Simulation summary

We ran DD-PBE0 on HSE06 geometries on Sb on N's site in wurtzite AlN (P63mc) (charge +1, spin 1/2, about C3v symmetry, nucleus: Al with 4 N at 1.85 to 1.95 Å and 1 Al at 2.61 Å, 4.73 Å from the atom with the most spin, mean of 3 alike) (remark: the isotropic part lacks core polarization) and found that its isotropic component of the aluminum-27 hyperfine interaction is 8.15 MHz and its axial part b of the aluminum-27 hyperfine interaction (A∥ = A_iso + 2b) is 1.59 MHz. When a nearest-neighbor Zn_Al–F_O pair in α-aluminum oxide (charge -1, spin 1/2, about C1 symmetry, nucleus: Al with 5 O at 1.83 to 2.00 Å, 3.27 Å from the atom with the most spin) is calculated with DD-PBE0 on HSE06 geometries (remark: this charge is never the stable one; the isotropic part lacks core polarization), the isotropic component of the aluminum-27 hyperfine interaction is 400 MHz and the axial part b of the aluminum-27 hyperfine interaction (A∥ = A_iso + 2b) is 17.6 MHz.